Simulation summary

Crystal	Space group	System	lab value	Theory	Remark	Result
LaHfSbO$_6$	P312	+1% biaxial strain in the (11-20) plane, other dimensions held	-	HSE06	-	onset of strong absorption (10 per μm) 5.998 eV; reflectance at 589 nm 9.082 %; refractive index at 589 nm 1.863; extinction coefficient at 589 nm 0.000; refractive index at 193 nm 2.381; extinction coefficient at 193 nm 0.323
Sc3GaO6	R3	-	-	evGW0@r²SCAN	-	onset of strong absorption (10 per μm) 7.364 eV; reflectance at 589 nm 10.04 %; refractive index at 589 nm 1.927; extinction coefficient at 589 nm 0.000; refractive index at 193 nm 2.310; extinction coefficient at 193 nm 0.000
CaSnO$_3$	R-3	+0.75% shear strain between [1-100] and [11-20]	-	BEEF-vdW	-	onset of strong absorption (10 per μm) 4.215 eV; reflectance at 589 nm 11.27 %; refractive index at 589 nm 2.011; extinction coefficient at 589 nm 0.000; refractive index at 193 nm 2.276; extinction coefficient at 193 nm 0.476
chalcopyrite AgAlSe$_2$	-	-0.5% uniaxial strain along [001]	unstrained AgAlSe2 (chalcopyrite, I-42d): refractive index 2.47	HSE06	-	onset of strong absorption (10 per μm) 3.857 eV; reflectance at 589 nm 18.45 %; refractive index at 589 nm 2.506; extinction coefficient at 589 nm 0.000; refractive index at 193 nm 2.402; extinction coefficient at 193 nm 1.626
SeO$_2$	Pmc2$_1$	-	SeO2 (P42/mbc): refractive index 1.76 (at 589 nm)	rev-vdW-DF2	doubtful: it relaxed to a cell whose proportions differ from the given one's by over 8%	onset of strong absorption (10 per μm) 3.808 eV; reflectance at 589 nm 16.61 %; refractive index at 589 nm 2.376; extinction coefficient at 589 nm 0.000; refractive index at 193 nm 1.776; extinction coefficient at 193 nm 1.583
diamond cubic Si	-	-	refractive index 3.44 (infrared)	GGA-PBEsol	-	onset of strong absorption (10 per μm) 2.542 eV; reflectance at 589 nm 41.47 %; refractive index at 589 nm 4.617; extinction coefficient at 589 nm 0.000; refractive index at 193 nm 0.773; extinction coefficient at 193 nm 2.603
HfRuFeGe	F-43m	on the lattice of TiRuFeGe	-	HSE06	-	onset of strong absorption (10 per μm) 1.992 eV; reflectance at 589 nm 48.16 %; refractive index at 589 nm 5.455; extinction coefficient at 589 nm 0.650; refractive index at 193 nm 2.500; extinction coefficient at 193 nm 3.034
Pb$_3$ZnSTe$_3$	R3m	-	-	GGA-PBEsol	-	onset of strong absorption (10 per μm) 1.609 eV; reflectance at 589 nm 37.25 %; refractive index at 589 nm 3.841; extinction coefficient at 589 nm 1.024; refractive index at 193 nm 0.992; extinction coefficient at 193 nm 1.808
BaP$_3$	P2$_1$/c	-	-	rMS-RPBEl	-	onset of strong absorption (10 per μm) 2.135 eV; reflectance at 589 nm 35.81 %; refractive index at 589 nm 3.938; extinction coefficient at 589 nm 0.394; refractive index at 193 nm 1.874; extinction coefficient at 193 nm 2.043
ordered Mg$_{0.5}$Cd$_{0.5}$Se	Amm2	+0.5% biaxial strain in the (100) plane	-	HSE06	-	onset of strong absorption (10 per μm) 3.672 eV; reflectance at 589 nm 15.71 %; refractive index at 589 nm 2.313; extinction coefficient at 589 nm 0.000; refractive index at 193 nm 2.470; extinction coefficient at 193 nm 1.500
Ag$_2$Li$_2$TiS$_4$	I-42m	-1% uniaxial strain along [001]	-	r²SCAN	-	onset of strong absorption (10 per μm) 2.511 eV; reflectance at 589 nm 24.72 %; refractive index at 589 nm 2.978; extinction coefficient at 589 nm 0.007; refractive index at 193 nm 2.009; extinction coefficient at 193 nm 0.926
GaAlSTeSe	P1	-0.5% biaxial strain in the (100) plane	-	r²SCAN	-	onset of strong absorption (10 per μm) 2.907 eV; reflectance at 589 nm 23.30 %; refractive index at 589 nm 2.867; extinction coefficient at 589 nm 0.000; refractive index at 193 nm 1.993; extinction coefficient at 193 nm 2.194
Ag3CuS2	I41/a	+1.6% biaxial strain in the (001) plane	-	GGA-PBEsol	-	onset of strong absorption (10 per μm) 1.722 eV; reflectance at 589 nm 41.17 %; refractive index at 589 nm 4.173; refractive index at 193 nm 1.719; extinction coefficient at 193 nm 1.729
MgHg$_2$S$_3$	Cm	Imm2 order	-	HSE06	-	onset of strong absorption (10 per μm) 3.060 eV; reflectance at 589 nm 18.86 %; refractive index at 589 nm 2.504; extinction coefficient at 589 nm 0.255; refractive index at 193 nm 2.232; extinction coefficient at 193 nm 0.886
BaZn$_2$As$_2$	P-3m1	-2% biaxial strain in the (0001) plane	-	r²SCAN-L	-	onset of strong absorption (10 per μm) 1.585 eV; reflectance at 589 nm 40.33 %; refractive index at 589 nm 3.938; extinction coefficient at 589 nm 1.420; refractive index at 193 nm 1.078; extinction coefficient at 193 nm 2.239
PbGe$_2$SSe$_2$	Imm2	-	-	r²SCAN	-	onset of strong absorption (10 per μm) 1.450 eV; reflectance at 589 nm 48.58 %; refractive index at 589 nm 4.724; extinction coefficient at 589 nm 1.996; refractive index at 193 nm 1.129; extinction coefficient at 193 nm 1.976
SbGaS$_2$Se	Cmc2$_1$	-	-	TASK	-	onset of strong absorption (10 per μm) 2.894 eV; reflectance at 589 nm 24.64 %; refractive index at 589 nm 2.972; extinction coefficient at 589 nm 0.000; refractive index at 193 nm 1.666; extinction coefficient at 193 nm 1.884
AgAuS	Ima2	-	-	rev-vdW-DF2	-	onset of strong absorption (10 per μm) 1.498 eV; reflectance at 589 nm 33.41 %; refractive index at 589 nm 3.432; extinction coefficient at 589 nm 0.986; refractive index at 193 nm 1.611; extinction coefficient at 193 nm 1.606
MgAl$_2$GeO$_6$	P-3m1	-	-	r²SCAN+D3(BJ)	-	onset of strong absorption (10 per μm) 5.231 eV; reflectance at 589 nm 8.359 %; refractive index at 589 nm 1.813; extinction coefficient at 589 nm 0.017; refractive index at 193 nm 1.943; extinction coefficient at 193 nm 0.277
ScAgS2O8	C2/m	-	-	TASK	-	onset of strong absorption (10 per μm) 6.035 eV; reflectance at 589 nm 5.690 %; refractive index at 589 nm 1.627; extinction coefficient at 589 nm 0.000; refractive index at 193 nm 1.929; extinction coefficient at 193 nm 0.498
K$_6$OSe$_2$	P-3m1	+3% shear strain between [1-100] and [0001]	-	GGA-PBEsol	-	onset of strong absorption (10 per μm) 2.955 eV; reflectance at 589 nm 14.70 %; refractive index at 589 nm 2.236; extinction coefficient at 589 nm 0.114; refractive index at 193 nm 1.147; extinction coefficient at 193 nm 1.284
HfTa$_2$WO$_{10}$	P4	at 10 GPa	-	PBE0	-	onset of strong absorption (10 per μm) 5.922 eV; reflectance at 589 nm 12.66 %; refractive index at 589 nm 2.105; extinction coefficient at 589 nm 0.000; refractive index at 193 nm 2.788; extinction coefficient at 193 nm 0.575
AgNaIn2Te4	I-42m	-	-	HSE06	-	onset of strong absorption (10 per μm) 2.144 eV; reflectance at 589 nm 25.68 %; refractive index at 589 nm 2.981; extinction coefficient at 589 nm 0.443; refractive index at 193 nm 1.983; extinction coefficient at 193 nm 2.178
scheelite-type SrZnF$_4$	-	-	refractive index 1.455 (at 589 nm)	GGA-PBEsol	-	onset of strong absorption (10 per μm) 6.183 eV; reflectance at 589 nm 4.596 %; refractive index at 589 nm 1.546; extinction coefficient at 589 nm 0.000; refractive index at 193 nm 1.733; extinction coefficient at 193 nm 0.177